With r2SCAN+rVV10, we obtain for Li (100) (Im3̄m)/BaAg₅ (112̄1) (P6/mmm) a work of separation of 1.30 J/m², a shortest distance across of 2.53 Å and a contact potential of -0.271 eV.

Calculations on NdS₂ (100) (P2₁/c)/GeTe (100) (Fm3̄m) with r2SCAN+rVV10 yield a work of separation of 0.932 J/m², a shortest distance across of 2.53 Å and an interface dipole of 0.241 eV.

Calculations on MoN (101̄0) (P6₃mc)/SrTiN₂ (001) (P4/nmm) with r2SCAN+rVV10 (remark: this method failed a lab check: work of separation) yield a work of separation of 1.99 J/m².

With r2SCAN+rVV10, we obtain for Fm-3m Rh(111) on P42/nmc HfO2(101) (remark: this method failed a lab check: work of separation) a work of separation of 1.57 J/m².

Calculations on P-421c Pd4S(001) on Fm-3m PaN(100) with r2SCAN+rVV10 yield a work of separation of 3.96 J/m², a shortest distance across of 2.15 Å and a contact potential of 1.96 eV.

Calculations on P-4m2 AlInP2(100) [zincblende (110)] on Cmc21 BaZnF4(010) with r2SCAN+rVV10 yield a work of separation of 0.802 J/m², a shortest distance across of 1.73 Å and an interface dipole of 1.13 eV.

Calculations on Fm-3m LiI(100) on Pm-3m SrTiO3(100) with r2SCAN+rVV10 yield a work of separation of 0.704 J/m², a shortest distance across of 2.04 Å and an interface dipole of 0.822 eV.

With r2SCAN+rVV10, we obtain for BaSiO₃ (001) (P2₁2₁2₁)/HfSe₃ (001) (P2₁/m) a work of separation of 0.314 J/m², a shortest distance across of 3.00 Å and an interface dipole of -0.324 eV.

With r2SCAN+rVV10, we obtain for CoSi₂ (111) (Fm3̄m)/Co₂Si (001) (Pnma) a work of separation of 3.59 J/m², a shortest distance across of 2.16 Å and a contact potential of 0.447 eV.

With r2SCAN+rVV10, we obtain for Im-3m Nb(110) on F-43m TiNiSn(110) (remark: this method failed a lab check: work of separation) a work of separation of 3.76 J/m².

With r2SCAN+rVV10, we obtain for Li₂Te (111) (Fm3̄m)/GaAs (111)B (F4̄3m) a work of separation of 0.574 J/m², a shortest distance across of 2.59 Å and an interface dipole of -0.838 eV.

With r2SCAN+rVV10, we obtain for BaSi₂O₅ (100) (Pnma)/InSbS₃ (001) (Pnma) a work of separation of 0.216 J/m², a shortest distance across of 3.21 Å and an interface dipole of -0.545 eV.

Calculations on Ta (110) (Im3̄m)/RbDyS₂ (101̄4) (R3̄m), coincidence cell 2 with r2SCAN+rVV10 (remark: this method failed a lab check: work of separation) yield a work of separation of 1.30 J/m².

With r2SCAN+rVV10, we obtain for I-42d CuBS2(110) on P63/mmc WSe2(0001) a work of separation of 0.276 J/m², a shortest distance across of 3.44 Å and an interface dipole of -0.0410 eV.

With r2SCAN+rVV10, we obtain for MoN (101̄0) (P6₃mc)/SrO (100) (Fm3̄m) (remark: this method failed a lab check: work of separation) a work of separation of 0.919 J/m².

Calculations on V (100) (Im3̄m)/YSb (100) (Fm3̄m), coincidence cell 2 with r2SCAN+rVV10 yield a work of separation of 1.95 J/m², a shortest distance across of 2.70 Å and a contact potential of -0.0484 eV.

With r2SCAN+rVV10, we obtain for Zr (101̄1) (P6₃/mmc)/FeSe₂ (001) (Pnnm) (remark: this method failed a lab check: work of separation) a work of separation of 3.38 J/m².

With r2SCAN+rVV10, we obtain for Pm-3m TmTl(100) on Pnnm InS(100), fit 2 (remark: this method failed a lab check: work of separation) a work of separation of 2.89 J/m².

Calculations on MgPd (110) (Pm3̄m)/MgAu (111) (Pm3̄m), coincidence cell 3 with r2SCAN+rVV10 yield a work of separation of 2.11 J/m², a shortest distance across of 2.60 Å and a contact potential of -0.281 eV.

Calculations on TaC (100) (Fm3̄m)/CoGa (110) (Pm3̄m) with r2SCAN+rVV10 yield a work of separation of 2.11 J/m², a shortest distance across of 1.88 Å and a contact potential of -1.29 eV.

With r2SCAN+rVV10, we obtain for Fm-3m PbSe(100) on R-3m RbLaS2(10-14) a work of separation of 0.761 J/m², a shortest distance across of 2.89 Å and an interface dipole of 0.946 eV.

With r2SCAN+rVV10, we obtain for Ni (110) (Fm3̄m)/CaO (100) (Fm3̄m), coincidence cell 2 (remark: this method failed a lab check: work of separation) a work of separation of 1.22 J/m².

With r2SCAN+rVV10, we obtain for Pd (100) (Fm3̄m)/InGaP₂ (112) (P4̄m2) [zincblende (110)] (remark: this method failed a lab check: work of separation) a work of separation of 3.11 J/m².

Calculations on Fm-3m TiC(100) on P42/mnm TaO2(110) with r2SCAN+rVV10 yield a work of separation of 1.90 J/m², a shortest distance across of 2.06 Å and a contact potential of 0.917 eV.